Simulation summary

HCl-covered tetragonal SrTiO3(001), TiO2-terminated, at 2.5 HCl per nm², starting from the bare surface, periodic surface cell, 1.21 nm² in area / r2SCAN+rVV10 (remark: from a provisional projection) / ⟨ICOHP⟩ of Cl–Ti bonds, added Cl bound to 1 Ti: -4.50 eV / ⟨ICOBI⟩(Cl–Ti), added Cl, CN_Ti = 1: 0.90